[PET-OMat-S (machine-learned potential)] Co₆Ge₄Si₂Zr (space group P6̄m2): GH = 101.2 GPa, Young's modulus (Voigt–Reuss–Hill average) = 255.2 GPa, elastic modulus C11 = 300.0 GPa, elastic modulus C12 = 96.38 GPa, elastic modulus C13 = 96.19 GPa, elastic modulus C33 = 447.2 GPa
[SevenNet-0 (machine-learned potential)] CoNi2Ge6 (space group P-3m1): GH = 18.05 GPa, Young's modulus (Voigt–Reuss–Hill average) = 51.28 GPa, elastic modulus C11 = 130.7 GPa, elastic modulus C12 = 94.88 GPa, elastic modulus C13 = 93.96 GPa, elastic modulus C33 = 135.4 GPa